Simulation summary

Calculations on F replacing C (F_C) in 4H-SiC (4H polytype, charge 0, spin 1/2, on the quasi-cubic site of C, about Cs symmetry, nucleus: Si with 4 C at 1.88 to 1.89 Å, 2.87 Å from the atom with the most spin, mean of 2 alike) with DD-PBE0 on HSE06 geometries (remark: the isotropic part lacks core polarization) yield an isotropic hyperfine constant a(²⁹Si) of -18.9 MHz and an anisotropic ²⁹Si hyperfine constant b (A∥ = a + 2b) of -0.73 MHz.
With PBEsol on HSE06 geometries, we obtain for the B–vacancy pair (B_Si–V_Si) in c-Si (charge 0, spin 1/2, about Cs symmetry, nucleus: Si with 4 Si at 2.36 Å, 5.9 Å from the atom with the most spin, mean of 2 alike) (remark: the isotropic part lacks core polarization) an isotropic hyperfine constant a(²⁹Si) of -13.4 MHz and an anisotropic ²⁹Si hyperfine constant b (A∥ = a + 2b) of -2.00 MHz.
Calculations on the complex formed by N replacing O and an interstitial Cu atom (N_O–Cu_i) in alpha-quartz SiO2 (P3_221) (charge +2, spin 1, about C1 symmetry, nucleus: Si with 3 O at 1.57 to 1.64 Å and 1 N at 1.77 Å, 1.77 Å from the atom with the most spin, mean of 2 alike) with HSE06 (remark: the isotropic part lacks core polarization) yield an isotropic hyperfine constant a(²⁹Si) of 16.0 MHz and an anisotropic ²⁹Si hyperfine constant b (A∥ = a + 2b) of -0.47 MHz.
With DD-PBE0 on HSE06 geometries, we obtain for the complex formed by P replacing Si and a vacancy on the N sublattice (P_Si–V_N) in beta-Si3N4 (charge +1, spin 1/2, on the N site with 3 Si at a mean 1.74 Å, about C1 symmetry, nucleus: Si with 3 N at 1.73 to 1.75 Å, 2.96 Å from the atom with the most spin) (remark: this charge is never the stable one; the isotropic part lacks core polarization) an isotropic hyperfine constant a(²⁹Si) of -241 MHz and an anisotropic ²⁹Si hyperfine constant b (A∥ = a + 2b) of -19.7 MHz.